DFT results

When an O atom (bonded to 2 In and 1 Ga at 1.83 to 2.20 Å) in a-InGaZnO4 model prepared by cooling at 3 K/ps (quenched sample no. 1, free of defects) is calculated with r²SCAN (remark: such values missed their lab check; a learned potential made the glass), the C_Q(¹⁷O) is -5.05 MHz and the η (EFG) is 0.69.